Calculated properties

We ran r²SCAN on Cs3CdH5 in I4/mcm and found that its static dielectric constant ε_0 is 8.

When Cs2NaAgF6 in Fm-3m is calculated with r²SCAN (remark: without LO-TO splitting), the ω_max(Γ) is 433 cm-1.

When electrons as charge carriers in ZnMo2O7 in P21 is calculated with HSE06+SOC, the (S²σ/τ)_max at T = 300 K is 11 ×10¹⁰ W/(m K² s), the (S²σ/τ)_max at T = 600 K is 13 ×10¹⁰ W/(m K² s) and the (S²σ/τ)_max at T = 900 K is 13 ×10¹⁰ W/(m K² s).

We ran r²SCAN on Ta3Al2C in P4132 (at a temperature of 600 K) (remark: metallic, and in good metals electrons carry most of the heat; by r2SCAN, their part is 10 W/(m K) at 300 K; the lattice part leaves out scattering by electrons, so may be too high) and found that its lattice thermal conductivity is 5.6 W m-1 K-1, its κ_L (isotopically pure) is 5.6 W m-1 K-1, its lattice thermal conductivity including grain-boundary scattering (100 nm grains) is 3.4 W m-1 K-1, its phononic thermal diffusivity is 2.1 mm²/s, its C_V/V is 2.69 MJ/(m³ K) and its mode-heat-capacity-weighted average anharmonic linewidth as a percentage of frequency is 1.6.